First-principles data

monoclinic ZrVS₄ in Pc, monoclinic, spins ferromagnetic | DFT (PBE) | magnetization M: 0.2 Bohr magnetons per atom
orthorhombic K₆Cl₅I in Cmmm, orthorhombic | HSE06@PBE | calculated energy band gap: 5.7 eV
SnGe2SiO8 in Cmm2 | HSE06@PBE | calculated energy band gap: 3.6 eV
ordered Sn₀.₅Ge₀.₅S₀.₅Se₁.₅, 2D form | DFT (r2SCAN) (remark: without LO-TO splitting) | highest Γ-point phonon frequency: 327 cm-1